Calculated properties

crystal; space group; theory; result
monoclinic silver americium fluoride Ag3AmF7; Cm; HSE06; calculated lowest direct bandgap 1.65 eV
tetragonal Y-Zr-Zn compound Y3ZrZn4; P4/mmm; r2SCAN; mean atomic volume 21.5 Å³/atom
monoclinic Sc6PtAs2S3; C2/m; r2SCAN; total DOS at the Fermi energy calculated with SOC 0.54 per eV per atom
orthorhombic Mn-Sn compound MnSn2; Fddd; r2SCAN; "shear modulus of elasticity 40.1 GPa; Young's modulus of elasticity 96.4 GPa; Poisson ratio 0.20; crystal density 7.75 g/cc; bulk modulus −V(∂P/∂V) 54.2 GPa; elastic anisotropy index Aᵁ 0.12"
YSe2Cl2; C2/m; r2SCAN+rVV10 shifted to the HSE06 gap; "n (E ∥ b, λ = 589 nm) 2.03; principal index of refraction at λ = 589 nm with vibration direction 33° from c 2.47; index of refraction at 589 nm along a principal axis tilted 13° from a 2.55"
Y5InSe4; I4/m; r2SCAN+rVV10; mean atomic volume 24.9 Å³/atom
CaCoAgGe; P4/nmm; r2SCAN; "colour parameter L* 75; CIELAB a* 3; b* value 8; CIELAB chroma 8"
monoclinic C4H4N6O4; P21/c; r2SCAN+rVV10; "Bader volume averaged over C sites 6.4 Å³; Bader volume averaged over H sites 2.6 Å³; Bader volume averaged over O sites 15.4 Å³; Bader volume averaged over N sites 12.3 Å³"
trigonal Ca2GeI6; P-31m; r2SCAN with spin–orbit coupling; r2SCAN band gap with spin-orbit coupling 3.18 eV
hexagonal Ho-Hg compound HoHg2; P6/mmm; r2SCAN; "wavelength of the dip in reflectivity 430 nm; reflectance at the dip 45 %"
Sr2VMoO6; Cmmm; r2SCAN+U; "conduction-band density-of-states effective mass 5.1 m0; Nc at room temperature 2.9e+20 cm^-3; gap to the next-higher conduction band in the same spin channel 0.03 eV; separation between Ec↑ and Ec↓ 0.02 eV; hole effective mass mp* 1.5 m0; effective hole mass for density of states calculations 1.9 m0"
orthorhombic Nb-Pd-Sn compound Nb6PdSn; Cmmm; r2SCAN; "plasma frequency 3.91 eV; square root of the mean-square Fermi velocity 3.38 ×10⁵ m/s; product of resistivity and mean free path 11.9 ×10⁻¹⁶ Ω m²; smallest intraband plasma frequency 3.16 eV; max. plasma freq. 4.59 eV; product of bulk resistivity and mean free path (ρ0λ) along the optimal axis 8.76 ×10⁻¹⁶ Ω m²"
orthorhombic calcium vanadium nitride Ca3VN3; Cmcm; r2SCAN shifted to the HSE06 gap; "direct absorption edge (α = 10 μm⁻¹) 1.90 eV; theoretical maximum power conversion efficiency of a 0.5 μm thick solar cell from direct absorption 25.3 %"
orthorhombic thallium manganese zirconium fluoride TlMnZrF7; Cmcm; r2SCAN+U; K0 70 GPa
tetragonal Mo-Ni-Au compound MoNi2Au; P4/mmm; r2SCAN; density of states at the Fermi level 0.63 per eV per atom
monoclinic thallium copper sulfide TlCu3S2; C2/m; r2SCAN; energy separation between the two highest valence bands 0.06 eV